First-principles data

compound	space group	method	remark	result
MgCdSi2SbP3	P1	PBEsol	doubtful	ε_s 13.9
Zn2CuAs	Fm-3m	PBEsol	-	density of electronic states g(E) within roughly 0.2 eV on either side of the Fermi level 0.222 states/eV per atom; mean Fermi speed 8.207 10⁵ m/s; direction-averaged Drude plasma frequency 5.805 eV; orientationally averaged ρλ figure of merit 14.84 10⁻¹⁶ Ω m²
LaRh2B2C	I4/mmm	r2SCAN	without LO-TO splitting	highest optical phonon frequency at Γ 1210 cm^-1
Sr2AlTaO6 (strontium aluminum tantalate)	C2/m	r2SCAN	doubtful	volume per atom 11.8 A^3/atom